According to GGA-PBEsol, an intermetallic Mg$_2$Rh$_2$Al(100) slab (No. 127) (9.4 Å thick layer) has a surface energy σ of 1.97 J/m². According to GGA-PBEsol, a (100)-oriented surface of BiF$_3$ (bismuth trifluoride) (No. 62) (16.3 Å thick layer) has a surface energy σ of 0.54 J/m². According to LDA, an AgGaOS(001) slab (No. 14) (8.7 Å thick layer) (remark: doubtful: it includes the strain energy of another functional's geometry) has a surface energy σ of 0.63 J/m². At the HSE level, an intermetallic Ti$_4$Fe(100) slab (No. 87) (14.1 Å thick layer) (remark: doubtful: it includes the strain energy of another functional's geometry) shows a surface energy σ of 2.61 J/m². According to EAM (force field), an intermetallic Co$_2$AgAl(11$\bar{2}$0) slab (No. 187) (5.3 Å thick layer) has a surface energy σ of 1.44 J/m². At the PET-OMat-S (machine-learned potential) level, a (010)-oriented surface of manganese rhodium phosphide (MnRhP) (No. 62) (5.4 Å thick layer) shows a surface energy σ of 1.64 J/m². At the HSE level, an intermetallic Mn$_2$IrAl(110) slab (No. 216) (8.3 Å thick layer) (remark: doubtful: it includes the strain energy of another functional's geometry) shows a surface energy σ of 1.70 J/m². At the r2SCAN+rVV10 level, an intermetallic Rh$_5$NiAl$_4$(110) slab (No. 123) (8.4 Å thick layer) (remark: doubtful: it includes the strain energy of another functional's geometry) shows a surface energy σ of 2.41 J/m². According to SevenNet-0 (machine-learned potential), the (100) surface of BaPtNiAl5 (Imm2) (6.2 Å film) has a surface energy σ of 0.88 J/m². According to GGA-PBEsol, a (100)-oriented surface of thallium copper sulfide (TlCu$_3$S$_2$) (No. 12) (13.3 Å thick layer) has a surface energy σ of 0.59 J/m². According to LDA, the (11-20) surface of YZrB4 (P6/mmm) (9.6 Å film) (remark: doubtful: it includes the strain energy of another functional's geometry) has a surface energy σ of 3.37 J/m². At the MACE-MPA-0 (machine-learned potential) level, a (100)-oriented surface of InTaO$_4$ (indium tantalate) (No. 65) (16.9 Å thick layer) shows a surface energy σ of 1.73 J/m².